compound & case & functional & remark & result \\
\hline
isolated system of one neutral sodium atom and one neutral bismuth atom & CM-frame energies, classical scattering off the repulsive wall of the lowest electronic state found & scalar-relativistic ωB97M-V & not checked against measurements & diffusion cross section at 100 eV 4.00 Å²; diffusion cross section at 300 eV 2.43 Å²; diffusion cross section at 1000 eV 1.24 Å²; diffusion cross section at 3000 eV 0.612 Å² \\
an isolated pair of neutral Li and Ni atoms & lowest electronic state found, classical scattering by the repulsive part of the potential, by centre-of-mass energy & scalar-relativistic PBE0 & not checked against measurements & diffusion cross section at 100 eV 1.42 Å²; diffusion cross section at 300 eV 0.728 Å²; diffusion cross section at 1000 eV 0.301 Å²; diffusion cross section at 3000 eV 0.117 Å² \\
isolated system of one neutral copper atom and one neutral selenium atom & CM-frame energies, classical scattering off the repulsive wall of the lowest electronic state found & scalar-relativistic LDA & not checked against measurements & diffusion cross section at 100 eV 3.57 Å²; diffusion cross section at 300 eV 2.31 Å²; diffusion cross section at 1000 eV 1.29 Å²; diffusion cross section at 3000 eV 0.660 Å² \\
isolated system of one neutral iron atom and one neutral tantalum atom & CM-frame energies, classical scattering off the repulsive wall of the lowest electronic state found & scalar-relativistic LDA & not checked against measurements & diffusion cross section at 100 eV 3.73 Å²; diffusion cross section at 300 eV 2.53 Å²; diffusion cross section at 1000 eV 1.51 Å²; diffusion cross section at 3000 eV 0.844 Å² \\
an isolated pair of neutral Ca and Ni atoms & lowest electronic state found, classical scattering by the repulsive part of the potential, by centre-of-mass energy & scalar-relativistic LDA & not checked against measurements & diffusion cross section at 100 eV 2.96 Å²; diffusion cross section at 300 eV 1.82 Å²; diffusion cross section at 1000 eV 0.994 Å²; diffusion cross section at 3000 eV 0.493 Å² \\
isolated system of one neutral hydrogen atom and one neutral bromine atom & CM-frame energies, classical scattering off the repulsive wall of the lowest electronic state found & scalar-relativistic Hartree-Fock & not checked against measurements & diffusion cross section at 100 eV 0.935 Å²; diffusion cross section at 300 eV 0.407 Å²; diffusion cross section at 1000 eV 0.141 Å²; diffusion cross section at 3000 eV 0.0450 Å² \\
isolated system of one neutral vanadium atom and one neutral cadmium atom & CM-frame energies, classical scattering off the repulsive wall of the lowest electronic state found & scalar-relativistic ωB97M-V & not checked against measurements & diffusion cross section at 100 eV 4.31 Å²; diffusion cross section at 300 eV 2.59 Å²; diffusion cross section at 1000 eV 1.40 Å²; diffusion cross section at 3000 eV 0.730 Å² \\
isolated system of one neutral gold atom and one neutral thallium atom & CM-frame energies, classical scattering off the repulsive wall of the lowest electronic state found & scalar-relativistic MP2 & not checked against measurements & diffusion cross section at 100 eV 6.19 Å²; diffusion cross section at 300 eV 4.12 Å² \\
isolated system of one neutral sulfur atom and one neutral barium atom & CM-frame energies, classical scattering off the repulsive wall of the lowest electronic state found & scalar-relativistic ωB97M-V & not checked against measurements & diffusion cross section at 100 eV 4.79 Å²; diffusion cross section at 300 eV 2.83 Å²; diffusion cross section at 1000 eV 1.37 Å²; diffusion cross section at 3000 eV 0.658 Å² \\
isolated system of one neutral zinc atom and one neutral zirconium atom & CM-frame energies, classical scattering off the repulsive wall of the lowest electronic state found & scalar-relativistic ωB97M-V & not checked against measurements & diffusion cross section at 100 eV 4.10 Å²; diffusion cross section at 300 eV 2.51 Å²; diffusion cross section at 1000 eV 1.40 Å²; diffusion cross section at 3000 eV 0.747 Å² \\
an isolated pair of neutral Co and Xe atoms & lowest electronic state found, classical scattering by the repulsive part of the potential, by centre-of-mass energy & scalar-relativistic PBE0 & not checked against measurements & diffusion cross section at 100 eV 4.40 Å²; diffusion cross section at 300 eV 2.78 Å²; diffusion cross section at 1000 eV 1.53 Å²; diffusion cross section at 3000 eV 0.810 Å² \\
an isolated pair of neutral Li and Bi atoms & lowest electronic state found, classical scattering by the repulsive part of the potential, by centre-of-mass energy & scalar-relativistic LDA & not checked against measurements & diffusion cross section at 100 eV 2.45 Å²; diffusion cross section at 300 eV 1.32 Å²; diffusion cross section at 1000 eV 0.582 Å²; diffusion cross section at 3000 eV 0.244 Å² \\
isolated system of one neutral scandium atom and one neutral iodine atom & CM-frame energies, classical scattering off the repulsive wall of the lowest electronic state found & scalar-relativistic r²SCAN & not checked against measurements & diffusion cross section at 100 eV 4.97 Å²; diffusion cross section at 300 eV 2.96 Å²; diffusion cross section at 1000 eV 1.48 Å²; diffusion cross section at 3000 eV 0.743 Å² \\
isolated system of one neutral zirconium atom and one neutral molybdenum atom & CM-frame energies, classical scattering off the repulsive wall of the lowest electronic state found & scalar-relativistic MP2 & not checked against measurements; less sure, as one determinant describes the pair poorly; far from CCSD(T), as second order isn't enough & diffusion cross section at 100 eV 4.43 Å²; diffusion cross section at 300 eV 2.99 Å²; diffusion cross section at 1000 eV 1.71 Å² \\
isolated system of one neutral nitrogen atom and one neutral barium atom & CM-frame energies, classical scattering off the repulsive wall of the lowest electronic state found & scalar-relativistic ωB97M-V & not checked against measurements & diffusion cross section at 100 eV 3.08 Å²; diffusion cross section at 300 eV 1.83 Å²; diffusion cross section at 1000 eV 0.874 Å²; diffusion cross section at 3000 eV 0.393 Å² \\
isolated system of one neutral scandium atom and one neutral nickel atom & CM-frame energies, classical scattering off the repulsive wall of the lowest electronic state found & scalar-relativistic r²SCAN & not checked against measurements & diffusion cross section at 100 eV 2.97 Å²; diffusion cross section at 300 eV 1.83 Å²; diffusion cross section at 1000 eV 1.00 Å²; diffusion cross section at 3000 eV 0.507 Å² \\